When polar orthorhombic ZrO<sub>2</sub> (space group 29) with a cation-site Ge fraction of 6.25% ((001) film, equibiaxial strain -2%, one SQS realization, cell contents Zr<sub>30</sub>Ge<sub>2</sub>O<sub>64</sub>) is calculated with r2SCAN+rVV10, the average Bader charge per Ge atom is 2.53 e, the average Bader charge per Zr atom is 2.69 e and the average Bader charge per O atom is -1.34 e.

When polar orthorhombic Hf<sub>0.5</sub>Zr<sub>0.5</sub>O<sub>2</sub> (space group 29) with a cation-site Ge fraction of 6.25% ((001) film, equibiaxial strain -3%, one SQS realization, cell contents Hf<sub>15</sub>Zr<sub>15</sub>Ge<sub>2</sub>O<sub>64</sub>) is calculated with r2SCAN+rVV10, the average Bader charge per Ge atom is 2.50 e, the average Bader charge per Hf atom is 2.72 e, the average Bader charge per Zr atom is 2.69 e and the average Bader charge per O atom is -1.35 e.

We ran r2SCAN+rVV10 on polar orthorhombic (Pca21) ZrO2 with Ge on 3.12% of the cation sites (stress-free, one quasi-random Zr31GeO64 cell) and found that its average Bader charge per Ge atom is 2.50 e, its average Bader charge per Zr atom is 2.69 e and its average Bader charge per O atom is -1.34 e.

When the monoclinic P21/c phase of ZrO<sub>2</sub> with 12.5% of its cations replaced by germanium atoms grouped on neighbouring sites (no external stress, supercell composition Zr<sub>28</sub>Ge<sub>4</sub>O<sub>64</sub>) is calculated with r2SCAN+rVV10 (remark: the monoclinic phase is strongly distorted), the average Bader charge per Ge atom is 2.52 e, the average Bader charge per Zr atom is 2.68 e and the average Bader charge per O atom is -1.33 e.